Calculated properties

[r2SCAN meta-GGA] ScRh2PtB (space group P2/m), Zn substituting for Pt, 1 in 6: energy of substitution = 1.56 eV
[r2SCAN meta-GGA] MgBaAsF (space group #129), P(As), 1 in 8: energy of substitution = 0.09 eV
[r2SCAN meta-GGA] MgSrBa2O (space group #123), K(Ba), 1 in 12: energy of substitution = 0.68 eV
[rVV10] 2H-tungsten diselenide, C(Se), 1 in 16: energy of substitution = 2.71 eV
[r²SCAN+D4] ordered Cd0.5Zn0.5O (space group #122), Cu(Zn), 1 in 8 (remark: doubtful: the run may have ended in a false, metastable or unconverged electronic or spin state): energy of substitution = 2.71 eV
[GGA-PBEsol] PtCaGe (space group #157), As(Ge), 1 in 9: energy of substitution = -0.08 eV
[GGA-PBEsol] Sn3In3Se8 (space group #166), Cl(Se) (next to 1 In and 3 Sn), 1 in 16: energy of substitution = -1.32 eV
[SevenNet-l3i5 (machine-learned potential)] AgScRb2F6 (space group #139), Cl(F), 1 in 18: energy of substitution = 2.21 eV